First-principles data

Calculations on the initial uptake of bis(cyclopentadienyl)dimethylhafnium with no inhibitor on Cu(111) (clean) vs. a-SiO₂ (4.1 OH nm⁻²) (precursor at 10 Pa) with transition-state theory on optB88-vdW//r2SCAN+rVV10 (no better than guessing on published processes) (remark: r2SCAN+rVV10 missed its lab check on sticking probabilities; first steps on ideal surfaces, not a film's selectivity; one patch of a glass that a learned potential made; the limits are for a further step that takes 1 s or no time; the slab has a lower form; this approach missed its lab check on selectivity; uptake on Cu(111) may be too high) yield a lower bound on log10(r_uptake on Cu(111) / r_uptake on SiO₂) at 150 °C of -9.4, a lower bound on log10(r_uptake on Cu(111) / r_uptake on SiO₂) at 250 °C of -8.5, a lower bound on log10(r_uptake on Cu(111) / r_uptake on SiO₂) at 350 °C of -7.8, an upper limit of the log10 uptake-rate ratio Cu(111)/SiO₂ at 150 °C of -5.5, an upper limit of the log10 uptake-rate ratio Cu(111)/SiO₂ at 250 °C of -5.6 and an upper limit of the log10 uptake-rate ratio Cu(111)/SiO₂ at 350 °C of -5.6.